DFT results

carbon (C) in Fd-3m, γ-line for a rigid shift of 1/2[1-10] on the (111) plane, in the shuffle set, under 2% tensile biaxial strain in the plane by r2SCAN (remark: not checked against measurements) → unstable SFE with both in-plane and out-of-plane relaxation 8695 mJ/m², u_max/u_slip on the γ-line, relaxed both normal to the plane and sideways 0.5
Ni₃Ga in Pm-3m, γ-line for a rigid shift of 1/2[110] on the (001) plane, between atomic planes 1.77 Å apart by LDA on r2SCAN geometries (remark: not checked against measurements) → unstable stacking fault energy γ_usf with relaxation only normal to the slip plane 1149 mJ/m², GSFE at full slip (normal relaxation only) -46.9 mJ/m²